a-Fe$_{39}$Co$_{31}$B$_{30}$ by DFT (r2SCAN) (remark: a learned potential made the glass) → density (d) 7.531 g cm⁻³, mean coordination number ⟨r⟩ 11.985, average bond length 2.384 Å, formation energy relative to the pure elements -0.030 eV per atom